orthorhombic ordered TiSi0.75Ge0.25 in Fmmm, orthorhombic by SCAN → density of states within about 0.2 eV of the Fermi level 0.552 states/eV per atom
trigonal WSiC2 in P3m1, trigonal, +0.5% uniaxial strain along [11-20] by DFT-PBEsol → density of states within about 0.2 eV of the Fermi level 0.342 states/eV per atom